We ran PET-OMat-S (machine-learned potential) on VTl₂F₄ (No. 139) (remark: without LO-TO splitting) and found that its highest zone-center phonon is 439 cm-1. We ran rVV10 on C₈H₁₂ (No. 15) (at 6 GPa) (remark: without LO-TO splitting) and found that its highest zone-center phonon is 3206 cm-1.